r2SCAN+SOC predicts that the (001) UMoC2 surface [Pnma, #62] (11.0 Å film) has an electron work function of 4.8 eV.
optB86b-vdW predicts that the (001) surface of HfB [Cmcm] (11.2 Å film) has an electron work function of 3.5 eV.
r2SCAN+rVV10 predicts that the (100) Ta2Co2Al surface [P4/mbm, #127] (13.6 Å film) has an electron work function of 4.3 eV.
rev-vdW-DF2 predicts that the (11-20) Ti3InS6 surface [R-3, #148] (5.8 Å film) has an electron work function of 4.7 eV.
PBEsol predicts that the (110) AgCuIn2Bi2 surface [F222, #22] (7.2 Å film) has an electron work function of 4.1 eV.
r2SCAN+D4 predicts that the (11-20) BaCa2Mg2In2 surface [R-3m, #166] (12.7 Å film) has an electron work function of 3.4 eV.
r2SCAN gives the (10-10) In2AlN3 surface [P-3m1, #164] (8.2 Å film) an electron work function of 5.1 eV.
LDA gives a neutral Ti-on-Te antisite (Ti_Te) in a sheet of ZrTiSe2Te2 (36-atom cell) (remark: doubtful) an electron work function of 4.9 eV.
SOGGA predicts that a film, in (001) orientation, of ScHfAg (about 12 Å thick ({001} on the underlying tetragonal axes), with Li for the outermost Sc) has an electron work function of 3.6 eV.
HSE06 gives the (010) AuSn surface [Pnma, #62] (10.7 Å film) an electron work function of 4.4 eV.
r2SCAN gives the (100) AuAgIn surface [I4mm, #107] (10.7 Å film) (remark: doubtful) an electron work function of 4.4 eV.
rVV10 gives a nanosheet of AgSb2F12 [P-1, #2] (1 layer) an electron work function of 9.7 eV.